DFT results

Compound; Space group; System; Method; Remark; Result
Al5W; P6322; rearranged configuration of C initially on the W site; RPBE; "not checked against measurements; a host atom left its site as it relaxed"; "ΔEf relative to the most stable C site (Al-rich limit set by E_f = 0 for a native defect) 0.05 eV; ΔEf relative to the most stable C site (W-rich limit set by E_f = 0 for a native defect) 2.45 eV; E_f − E_f,min for C sites at mid-range chemical potentials 1.25 eV"
TiSi2; Cmcm; C incorporated on the Si sublattice (C_Si), the 4c Si site whose nearest neighbor is Si at 2.38 Å; PBEsol; not checked against measurements; ΔEf relative to the most stable C site (Si-rich limit set by E_f = 0 for a native defect) 0.77 eV
HfSi; Pnma; interstitial C next to a vacancy of Hf; PBEsol; not checked against measurements; "ΔEf relative to the most stable C site (Hf-rich limit set by E_f = 0 for a native defect) 6.29 eV; ΔEf relative to the most stable C site (Si-rich limit set by E_f = 0 for a native defect) 0.43 eV; E_f − E_f,min for C sites at mid-range chemical potentials 2.51 eV"